Simulation summary

formula & symmetry & case & functional & remark & result \\
\hline
zinc-blende CdS & F-43m & interstitial Mo & hybrid DFT (HSE06) & a lower state may be missing; this method missed its lab check on levels & zero phonon line (hole capture at charge +2) 1.06 eV; relaxation energy (hole capture at charge +2) 1.06 eV; mean phonon energy (hole capture at charge +2) 17 meV; lower bound on the Huang Rhys factor (hole capture at charge +2) 61.0; classical barrier to nonradiative capture (hole capture at charge +2) 0.00 eV \\
rutile TiO$_{2}$ & - & Ni$_\text{i}$ & hybrid DFT (HSE06) & a lower state may be missing; this method missed its lab check on levels & zero phonon line (electron capture at charge +3) 1.96 eV; relaxation energy (electron capture at charge +3) 1.02 eV; mean phonon energy (electron capture at charge +3) 82 meV; lower bound on the Huang Rhys factor (electron capture at charge +3) 12.5; classical barrier to nonradiative capture (electron capture at charge +3) 0.21 eV; emission peak if radiative (electron capture at charge +3) 0.93 eV \\
orthorhombic Ta$_{3}$N$_{5}$ & - & Ru$_\text{Ta}$, 8f site, 6-fold N coordination, ⟨d⟩ = 2.09 Å & r2SCAN with HSE06 band edges & a charge may not be stable & zero phonon line (hole capture at charge -1) 1.41 eV; relaxation energy (hole capture at charge -1) 0.44 eV; mean phonon energy (hole capture at charge -1) 66 meV; lower bound on the Huang Rhys factor (hole capture at charge -1) 6.7; classical barrier to nonradiative capture (hole capture at charge -1) 0.53 eV; emission width at 300 K (hole capture at charge -1) 0.43 eV \\
GeSi3 & P-4m2 & interstitial C, an ordered alloy & r2SCAN with HSE06 band edges & a lower state may be missing; this method missed its lab check on levels & zero phonon line (electron capture at charge +1) 0.67 eV; relaxation energy (electron capture at charge +1) 0.09 eV; mean phonon energy (electron capture at charge +1) 55 meV; lower bound on the Huang Rhys factor (electron capture at charge +1) 1.6; classical barrier to nonradiative capture (electron capture at charge +1) 0.93 eV; emission width at 300 K (electron capture at charge +1) 0.19 eV \\
ordered Sc$_{0.125}$Al$_{0.875}$N & Cm, No. 8 & B$_\text{N}$, ordered compound, not a random alloy, Wyckoff site 2a, 4 × Al at d$_{avg}$ = 1.94 Å & r2SCAN with HSE06 band edges & - & zero phonon line (hole capture at charge -1) 2.78 eV; relaxation energy (hole capture at charge -1) 0.70 eV; mean phonon energy (hole capture at charge -1) 68 meV; lower bound on the Huang Rhys factor (hole capture at charge -1) 10.3; classical barrier to nonradiative capture (hole capture at charge -1) 1.56 eV; emission width at 300 K (hole capture at charge -1) 0.55 eV \\
cubic BAs & F-43m, No. 216 & Hf$_\text{B}$ & hybrid DFT (HSE06) & this method missed its lab check on levels & zero phonon line (hole capture at charge 0) 1.38 eV; relaxation energy (hole capture at charge 0) 0.56 eV; mean phonon energy (hole capture at charge 0) 20 meV; classical barrier to nonradiative capture (hole capture at charge 0) 0.30 eV; emission peak if radiative (hole capture at charge 0) 0.82 eV; emission width at 300 K (hole capture at charge 0) 0.41 eV \\
HfZrO4 & P21 & S on O's site, an ordered alloy, on the 2a site with 2 Zr + 1 Hf + 1 O neighbours at a mean 2.21 Å & hybrid DFT (HSE06) & a charge may not be stable & zero phonon line (hole capture at charge -1) 5.36 eV; relaxation energy (hole capture at charge -1) 0.69 eV; mean phonon energy (hole capture at charge -1) 69 meV; lower bound on the Huang Rhys factor (hole capture at charge -1) 9.9; classical barrier to nonradiative capture (hole capture at charge -1) 7.90 eV; emission peak if radiative (hole capture at charge -1) 4.67 eV \\
diamond-cubic Ge & Fd-3m, No. 227 & Au$_\text{Ge}$ & DD-RSH-CAM & an unsure finite-size correction; this method missed its lab check on levels & zero phonon line (electron capture at charge 0) 0.39 eV \\
CuAu-ordered Ga$_{0.5}$Al$_{0.5}$As & - & Fe$_\text{Ga}$, ordered phase of the alloy & DD-RSH-CAM & this method missed its lab check on levels & zero phonon line (electron capture at charge 0) 1.45 eV; relaxation energy (electron capture at charge 0) 0.13 eV; mean phonon energy (electron capture at charge 0) 36 meV; lower bound on the Huang Rhys factor (electron capture at charge 0) 3.6; classical barrier to nonradiative capture (electron capture at charge 0) 3.43 eV; emission peak if radiative (electron capture at charge 0) 1.32 eV \\
monoclinic ZrO$_{2}$ & P2$_{1}$/c, No. 14 & Mg$_\text{i}$ & r2SCAN with HSE06 band edges + a polaron self-interaction correction & a lower state may be missing & zero phonon line (hole capture at charge +1) 4.39 eV; relaxation energy (hole capture at charge +1) 0.83 eV; mean phonon energy (hole capture at charge +1) 69 meV; lower bound on the Huang Rhys factor (hole capture at charge +1) 12.0; classical barrier to nonradiative capture (hole capture at charge +1) 3.81 eV; emission width at 300 K (hole capture at charge +1) 0.60 eV \\
zinc-blende GaSb & F-43m & interstitial Zn & hybrid DFT (HSE06) & an unsure finite-size correction; a lower state may be missing; this method missed its lab check on levels & zero phonon line (hole capture at charge 0) 0.44 eV; relaxation energy (hole capture at charge 0) 0.06 eV; emission peak if radiative (hole capture at charge 0) 0.39 eV; emission width at 300 K (hole capture at charge 0) 0.13 eV \\
zinc-blende GaAs & F-43m & interstitial Co & DD-RSH-CAM & a lower state may be missing; a charge may not be stable; this method missed its lab check on levels & zero phonon line (electron capture at charge +2) 1.29 eV; relaxation energy (electron capture at charge +2) 0.41 eV; emission peak if radiative (electron capture at charge +2) 0.88 eV; emission width at 300 K (electron capture at charge +2) 0.34 eV \\